formula	method	density [g/cm³]	energy above competing phases [meV/atom]	cohesive energy [eV/atom]	lab value
B1 barium monotelluride	PBE	4.99	-911	3.97	density = 5.13 g/cm³ (298 K), cohesive energy = 707 kJ/mol (heats of formation)